We ran HSE06 on V_O–N complex near the a-SiO2/a-InGaZnO4 interface, model 2 (1.2 Å into the amorphous InGaZnO4 from interface 1) (remark: one site in one model; the defect moves or rebonds away from this site; a nearby site is lower; a lower state of another sort isn't counted; a lower structure may be missing; includes a wider rearrangement of the stack; an unsure charge correction; not checked against measurements) and found that its energy gain on capture of a free N atom (positive if bound), Fermi level at the a-InGaZnO4 valence band maximum is 7.74 eV and its E_bind of N (isolated-atom reference, positive = stable against loss of the atom), EF at mid-gap of amorphous InGaZnO4 is 3.80 eV.
When V_O–N complex near the a-HfO2/a-In2O3 interface (1.0 Å into the amorphous HfO2 from interface 1) is calculated with r2SCAN (remark: one site in one model; a lower structure may be missing; the defect moves or rebonds away from this site; includes a wider rearrangement of the stack; not checked against measurements), the energy gain on capture of a free N atom (positive if bound), Fermi level at the a-In2O3 valence band maximum is 5.20 eV and the E_bind of N (isolated-atom reference, positive = stable against loss of the atom), EF at mid-gap of amorphous In2O3 is 3.52 eV.
When an O vacancy with added N near the interface of amorphous Al2O3 on bixbyite In2O3(001) (1.2 Å into the amorphous Al2O3 from interface 1) is calculated with r2SCAN (remark: one site in one model; a lower structure may be missing; the passivant doesn't stay bonded at the defect; includes a wider rearrangement of the stack; not checked against measurements), the binding energy with respect to free atomic nitrogen (positive if bound) for EF at the valence band edge of bixbyite-type In2O3 is 3.92 eV.
When the N-decorated V_O near the interface between amorphous HfO2 and monolayer MoS2 (1.1 Å into the amorphous HfO2 from interface 1) is calculated with HSE06+D3(BJ) (remark: one site in one model; the defect moves or rebonds away from this site; a lower structure may be missing; not checked against measurements), the Eb(N) at constant q = +2 (vs. free N atom, Eb > 0 means bound) is 1.70 eV, the binding energy relative to a free N atom, positive if bound, Fermi level at the valence-band top of 1L MoS2 is 2.52 eV, the energy released on binding a free N atom, Fermi level at the middle of the monolayer MoS2 band gap is 2.33 eV and the N binding energy vs. the free atom, positive when bound, EF at the 1L-MoS2 CBM is 3.52 eV.
We ran HSE06 on a V_O–N complex near the o-HfO2(100)/a-SiO2 interface (0.3 Å into the orthorhombic HfO2 from interface 1) (remark: one site in one model; the defect moves or rebonds away from this site; includes a wider rearrangement of the stack; not checked against measurements) and found that its binding energy (positive if bound) relative to a free N atom (Fermi level at the VBM of orthorhombic HfO2) is 8.47 eV.